{"formula": "silicon-doped wurtzite Zn₀.₆₇Mg₀.₃₃O (2.08% of the cation sites) with 2.08% compensating cation vacancies", "case": "stress-free, one quasi-random Zn30Mg16SiO48 cell", "xc": "r²SCAN", "remark": "not checked against measurements", "basal-plane static dielectric constant at fixed strain": 7.69, "clamped static relative permittivity along the c axis": 8.67}
{"formula": "wurtzite Al0.67Sc0.33N with As on 8.33% of the anion sites", "case": "stress-free, one quasi-random Al32Sc16N44As4 cell", "xc": "HSE", "basal-plane static dielectric constant at fixed strain": 10.57, "clamped static relative permittivity along the c axis": 13.64}